At the r²SCAN+rVV10 level, the ligand transfer F* + SiCl3(CH3) → Cl* + SiFCl2(CH3), which hands Cl to a top In atom (originally bonded to 6 F) on InF3(01-12) (1.17 nm² cell) shows a ZPE(TS) − ZPE(adsorbed state) of -0.01 eV, a ZPE correction to the transition-state energy (vs. separated reactants) of 0.01 eV, a zero-point energy contribution to the adsorption energy prior to reaction of 0.03 eV and a zero-point correction to ΔE_r, non-interacting reactants to non-interacting products of 0.01 eV.
At the r²SCAN+rVV10 level, the reaction O-SbCl2* + Se(SiMe3)2 → O-SbCl(Se(SiMe3))* + SiMe3Cl (ligand swap with a co-reactant; following O-H* + SbCl3 → O-SbCl2* + HCl; the grafted Sb is bonded to one O of the surface) on low-cristobalite SiO2(101) with 4.9 single silanol groups per square nanometre (surface supercell of 1.63 nm²) shows a change in activation energy on including ZPE, with the adsorbed state as the initial state of 0.01 eV, a ZPE correction to the transition state energy, referenced to the separated reactants of 0.01 eV, a ZPE contribution to the adsorption energy of the precursor state before reaction of 0.01 eV and a change in the reaction energy on including ZPE, for separated reactants going to separated products of -0.02 eV.
At the r²SCAN+rVV10 level, the etch step (*Ge)2(*GeI)GeI + HI(g) → (*Ge)(*GeI)GeI2 + *GeH (HI breaking the Ge-Ge back bond) on iodine-passivated Ge(100)-2×1 surface with one iodine atom on each dimer atom (in-plane cell area of 1.28 nm²) shows a ΔE_ZPE, adsorbed reactant to TS of -0.06 eV, a zero-point energy correction to the TS energy with respect to the isolated reactants of -0.06 eV, a zero-point contribution to the adsorption energy of the reactant of 0.01 eV and a ΔZPE of reaction, from isolated reactants to product of 0.06 eV.
At the r²SCAN+rVV10 level, the etch step (*Si)2(*SiH)Si• + CH2F2(g) → (*Si)2(*SiH)SiF + CH2F(g) (the dangling bond taking F from CH2F2) on hydrogen-passivated Si(100)-2×1 surface with one hydrogen atom on each dimer atom (in-plane cell area of 1.18 nm²) shows a ΔE_ZPE, adsorbed reactant to TS of -0.08 eV, a zero-point energy correction to the TS energy with respect to the isolated reactants of -0.06 eV, a zero-point contribution to the adsorption energy of the reactant of 0.02 eV and a ZPVE term in ΔE_r (sep. reactants → sep. products) of -0.15 eV.
At the r²SCAN+rVV10 level, the ligand transfer F* + Zn(CH3)2 → CH3* + ZnF(CH3), which hands CH3 to a top Al atom (originally bonded to 2 O and 2 F) on amorphous Al2O3 with 7.2 F per nm² (1.11 nm² cell) (remark: one patch of a glass that a learned potential made; the surface is metastable, as it has a lower form) shows a ZPE(TS) − ZPE(adsorbed state) of 0.00 eV, a ZPE correction to the transition-state energy (vs. separated reactants) of 0.03 eV, a zero-point energy contribution to the adsorption energy prior to reaction of 0.03 eV and a zero-point correction to ΔE_r, non-interacting reactants to non-interacting products of 0.01 eV.
According to r²SCAN+rVV10, the ligand transfer F* + Hacac → acac* + HF, which hands acac to a top Sc atom (originally bonded to 6 F) on ScF3(100) at its sixfold site (1.62 nm² cell) (remark: the saddle covers only part of the step) has a ZPE(TS) − ZPE(adsorbed state) of -0.04 eV and a ZPE correction to the transition-state energy (vs. separated reactants) of -0.01 eV.
At the r²SCAN+rVV10 level, the reaction O-H* + Hf(NMe2)4 → O-Hf(NMe2)3* + HNMe2 (first ligand exchange) on GaAs(110), with one OH on each top Ga and one H on each top As (1.35 nm² cell) (remark: a more strongly bound state lies off this path) shows a change in activation energy on including ZPE, with the adsorbed state as the initial state of -0.06 eV and a ZPE contribution to the adsorption energy of the precursor state before reaction of 0.02 eV.
At the r²SCAN+rVV10 level, the ligand transfer Cl* + Ga(CH3)3 → CH3* + GaCl(CH3)2, which hands CH3 to a top Cu atom (originally bonded to 3 Cl) on CuCl(110) (cell area 1.60 nm²) (remark: other bonds change too; the whole slab distorted, so it may not be the real surface) shows a ZPE(TS) − ZPE(adsorbed state) of -0.01 eV and a ZPE correction to the transition-state energy (vs. separated reactants) of 0.00 eV.
According to r²SCAN+rVV10, the ligand transfer F* + Hacac → acac* + HF, which hands acac to the added Ga atom (originally bonded to 6 F) on GaF3(01-12) with one added GaF3 unit (cell area 2.01 nm²) has a ZPE(TS) − ZPE(adsorbed state) of -0.14 eV, a ZPE correction to the transition-state energy (vs. separated reactants) of -0.10 eV and a zero-point energy contribution to the adsorption energy prior to reaction of 0.04 eV.
At the r²SCAN+rVV10 level, the etch step (*P)2(*PF)InF → the surface without it + InF(g) (InF leaving; once the site has reacted with 1 F2) on clean InP(110) (cell area 1.47 nm²) (remark: the saddle covers only part of the step) shows a ΔZPE of the barrier of -0.04 eV.
According to r²SCAN+rVV10, the ligand transfer F* + BBr3 → Br* + BFBr2, which hands Br to a top Zn atom (originally bonded to 5 F) on ZnF2(110) (cell area 1.65 nm²) has a ZPE(TS) − ZPE(adsorbed state) of -0.02 eV, a ZPE correction to the transition-state energy (vs. separated reactants) of 0.02 eV and a zero-point energy contribution to the adsorption energy prior to reaction of 0.04 eV.
At the r²SCAN+rVV10 level, the reaction OH* + EtOH → OEt* + H2O (surface group's replacement) on amorphous InGaZnO4 with a surface OH density of 6.9 nm⁻² (simulation cell of area 1.16 nm²) (remark: one patch of a glass that a learned potential made) shows a change in zero-point energy from the adsorbed initial state to the transition state of -0.08 eV, a ZPE correction to the TS energy (relative to separated reactants) of 0.00 eV, a zero-point vibrational energy (ZPVE) correction to the adsorption energy prior to reaction of 0.08 eV and a reaction zero-point energy change ΔZPE (infinitely separated reactants to infinitely separated products) of -0.08 eV.
According to r²SCAN+rVV10, the etch step CH3F(g) → CH3 (on 1 S) + F (on 1 Zn) (CH3F breaking its C-F bond) on bare zinc-blende ZnS(110) (1.22 nm² cell) has a ZPE(TS) − ZPE(adsorbed state) of -0.03 eV, a ZPE correction to the transition-state energy (vs. separated reactants) of 0.01 eV, a zero-point energy contribution to the adsorption energy prior to reaction of 0.04 eV and a ΔZPE of reaction (separated reactants → product) of 0.01 eV.
At the r²SCAN+rVV10 level, the etch step (*N)SiF3 + HF(g) → *NH + SiF4(g) (HF breaking the last Si-N back bond, with a neighbouring group of the surface as the proton's relay; once the site has reacted with 2 HF) on a-Si3N4 with 4.3 NH2/nm² and 4.3 NH/nm² (surface Si with pre-reaction bonds to F of 1.57, 1.58 and 1.59 Å and to N of 1.68 Å, of which the 1.68 Å one breaks, lateral cell area 1.16 nm²) (remark: one patch of a glass that a learned potential made; one site of one small amorphous model; the reference surface relaxed to a lower form; the surface is metastable, as it has a lower form) shows a ΔE_ZPE, adsorbed reactant to TS of -0.01 eV, a zero-point energy correction to the TS energy with respect to the isolated reactants of 0.05 eV and a zero-point contribution to the adsorption energy of the reactant of 0.06 eV.
According to r²SCAN+rVV10, the etch step (*C)3Si• + PF5(g) → (*C)3SiF + PF4(g) (the dangling bond taking F from PF5) on 4H-SiC(0001):H (1 H per top Si) (in-plane cell area of 0.98 nm²) (remark: on the hexagonally stacked one of this polytype's two terraces) has a ΔE_ZPE, adsorbed reactant to TS of -0.06 eV, a zero-point energy correction to the TS energy with respect to the isolated reactants of -0.06 eV, a zero-point contribution to the adsorption energy of the reactant of 0 eV and a ZPVE term in ΔE_r (sep. reactants → sep. products) of -0.04 eV.
At the r²SCAN+rVV10 level, the reaction AlCl3(g) + H* → AlCl2* + HCl(g) (exchange with a surface group; the molecule's Cl atom bonds to the surface group's H atom, and the rest of the molecule stays on the surface) at a surface N adatom on InN(0001)-2×2, N adatom structure, H-covered (surface supercell of 1.30 nm²) (remark: the saddle may be that of another motion) shows a change in activation energy on including ZPE, with the adsorbed state as the initial state of -0.12 eV and a ZPE correction to the transition state energy, referenced to the separated reactants of -0.09 eV.
At the r²SCAN+rVV10 level, the reaction N-H* + SiH2Cl2 → N-SiH2Cl* + HCl (first ligand exchange) on TiN(111), with a full layer of NH in the places of the next N (0.93 nm² cell) shows a change in activation energy on including ZPE, with the adsorbed state as the initial state of 0.02 eV, a ZPE correction to the transition state energy, referenced to the separated reactants of 0.03 eV, a ZPE contribution to the adsorption energy of the precursor state before reaction of 0.01 eV and a change in the reaction energy on including ZPE, for separated reactants going to separated products of -0.08 eV.
According to r²SCAN+rVV10, the reaction SiH3(NSi2H6) → SiH3* + NSi2H6* (dissociative adsorption) on bare monoclinic HfO2(-111) (1.31 nm² cell) has a change in zero-point energy from the adsorbed initial state to the transition state of -0.05 eV, a ZPE correction to the TS energy (relative to separated reactants) of 0.00 eV, a zero-point vibrational energy (ZPVE) correction to the adsorption energy prior to reaction of 0.05 eV and a ΔZPE of reaction from the separated reactants to the product of 0.02 eV.
According to r²SCAN+rVV10, the etch step (*O)Si(OH)3 + H2O(g) + H2O(g) → *OH + H2O(g) + Si(OH)4(g) (H2O breaking the last Si-O back bond, with a second H2O as the proton's relay; once the site has reacted with 2 H2O) on amorphous Si2N2O surface bearing 1.7 NH2 groups, 3.4 OH groups and 3.4 NH groups per square nanometer (at the Si atom initially coordinated to four O atoms at 1.62, 1.63, 1.63 and 1.68 Å, breaking the 1.68 Å bond, 1.18 nm² supercell) (remark: one patch of a glass that a learned potential made; one site of one small amorphous model; the saddle covers only a later part of the step; the surface is metastable, as it has a lower form) has a ΔE_ZPE, adsorbed reactant to TS of -0.02 eV and a zero-point energy correction to the TS energy with respect to the isolated reactants of 0.18 eV.
At the r²SCAN+rVV10 level, the etch step *TaO + *F → TaOF(g) (the Ta is an adatom, and takes F from the terrace) on Ta(110) with 0.8 F per nm² on its terrace (1.23 nm² cell) shows a ΔZPE of the barrier of 0.00 eV and a zero-point vibrational energy correction to the reaction energy, final state the separated products of -0.02 eV.
At the r²SCAN+rVV10 level, the reaction Ta(NMe2)5 → Ta(NMe2)4* + NMe2* (dissociative adsorption) on clean Pt(111) (surface supercell of 1.07 nm²) (remark: crowded by its periodic images; its electronic state is in doubt; the saddle covers only a later part of the step; the saddle may be that of another motion) shows a zero-point vibrational energy correction to E_a, relative to an intermediate of -0.02 eV and a ZPE correction to the transition state energy, referenced to the separated reactants of -0.06 eV.
According to r²SCAN+rVV10, the ligand transfer O* + SiF4 → O-SiF3* + F*, which hands F to a top Mg atom (originally bonded to 5 O) on clean MgO(100) (cell area 1.41 nm²) (remark: the saddle covers only a later part of the step; the saddle may be that of another motion) has a ZPE(TS) − ZPE(adsorbed state) of -0.02 eV and a ZPE correction to the transition-state energy (vs. separated reactants) of 0.02 eV.
According to r²SCAN+rVV10, the reaction O-H* + SiH(NMe2)3 → O-SiH(NMe2)2* + HNMe2 (first ligand exchange) on hydroxylated monoclinic ZrO2(-111) with 2.3 singly coordinated (terminal) OH, 2.3 bridging OH and 2.3 H2O per nm² (surface supercell of 1.33 nm²) has a change in activation energy on including ZPE, with the adsorbed state as the initial state of 0.00 eV, a ZPE correction to the transition state energy, referenced to the separated reactants of 0.00 eV, a ZPE contribution to the adsorption energy of the precursor state before reaction of 0.00 eV and a change in the reaction energy on including ZPE, for separated reactants going to separated products of 0.00 eV.
According to r²SCAN+rVV10, the etch step *YF3 + *O + HF(g) + HF(g) → *YF3-F + *O-H + HF(g) (HF splitting its H-F bond over YF3 and O, with a second HF as the proton's relay) on fluorinated C-type Y2O3(111), 9.3 F per nm² (in-plane cell area of 1.94 nm²) (remark: the surface has many forms, and lower ones may exist) has a ΔE_ZPE, adsorbed reactant to TS of -0.01 eV, a zero-point energy correction to the TS energy with respect to the isolated reactants of 0.16 eV, a zero-point energy correction to the co-adsorption energy of the two reactant molecules of 0.17 eV and a ZPVE term in ΔE_r (sep. reactants → sep. products) of 0.09 eV.
According to r²SCAN+rVV10, the reaction SiHCl3(g) → SiCl3* + H* (dissociative adsorption; SiCl3 goes to the Sn atom and H to the Ge atom) at the two atoms of one dimer (bare Ge and bare Sn) on 2×1-reconstructed Ge(001), otherwise H-terminated (surface supercell of 2.56 nm²) has a change in activation energy on including ZPE, with the adsorbed state as the initial state of -0.06 eV, a ZPE correction to the transition state energy, referenced to the separated reactants of -0.06 eV, a ZPE contribution to the adsorption energy of the precursor state before reaction of 0.01 eV and a ΔZPE of reaction (separated reactants → product) of -0.01 eV.
At the r²SCAN+rVV10 level, the etch step *Ni + *Br → NiBr(g) (the Ni is an adatom, and takes Br from the terrace) on (111) surface of nickel carrying 1.2 Br per nm² on the terrace (cell area 0.83 nm²) shows a ΔZPE of the barrier of -0.01 eV.
According to r²SCAN+rVV10, the reaction AlMe2(OiPr) → AlMe(OiPr)* + Me* (dissociative adsorption) on clean Al(111) (surface supercell of 1.10 nm²) has a change in activation energy on including ZPE, with the adsorbed state as the initial state of -0.02 eV, a ZPE correction to the transition state energy, referenced to the separated reactants of -0.01 eV, a ZPE contribution to the adsorption energy of the precursor state before reaction of 0.01 eV and a ΔZPE of reaction (separated reactants → product) of 0.00 eV.
According to r²SCAN+rVV10, the reaction SiH2* → SiH* + H* (further dissociation; following SiH4 → SiH3* + H* and then SiH3* → SiH2* + H*; the grafted Si is bonded to three Cu of the surface) on clean Cu(111) (surface supercell of 0.88 nm²) has a ZPE correction to the barrier of -0.07 eV and a zero-point vibrational contribution to the energy of reaction of -0.02 eV.
At the r²SCAN+rVV10 level, the ligand transfer O* + MoF6 → O-MoF5* + F*, which hands F to a top Ti atom (originally bonded to 5 O) on bare (110) surface of rutile TiO2 (cell area 1.15 nm²) (remark: its electronic state is in doubt; sensitive to the slab's thickness) shows a ZPE(TS) − ZPE(adsorbed state) of 0.01 eV and a zero-point energy contribution to the adsorption energy prior to reaction of 0.02 eV.
At the r²SCAN+rVV10 level, the reaction H* + H* → H2(g) (recombinative desorption) at neighbouring atoms of two dimers in one row (Ge-H and Ge-H) on otherwise clean Ge(001) 2×1 surface with one substitutional Ga atom dimerised with the first atom (surface supercell of 2.56 nm²) shows a ZPE correction to the barrier of -0.10 eV and a change in zero-point energy on reaction to the separated products of -0.13 eV.
At the r²SCAN+rVV10 level, the ligand transfer F* + AlCl(CH3)2 → Cl* + AlF(CH3)2, which hands Cl to a top La atom (originally bonded to 9 F; already with 1 Cl in place of as many F) on LaF3(0001) (cell area 1.33 nm²) (remark: other bonds change too; the saddle covers only part of the step; the saddle may be that of another motion) shows a ZPE(TS) − ZPE(adsorbed state) of -0.01 eV and a ZPE correction to the transition-state energy (vs. separated reactants) of 0.04 eV.
According to r²SCAN+rVV10, the ligand transfer F* + SiCl4 → Cl* + SiFCl3, which hands Cl to a top Hf atom (originally bonded to 6 F; already with 1 Cl in place of as many F) on HfF4(100) (cell area 1.52 nm²) has a ZPE(TS) − ZPE(adsorbed state) of 0.00 eV, a ZPE correction to the transition-state energy (vs. separated reactants) of 0.02 eV, a zero-point energy contribution to the adsorption energy prior to reaction of 0.03 eV and a zero-point correction to ΔE_r, non-interacting reactants to non-interacting products of 0.02 eV.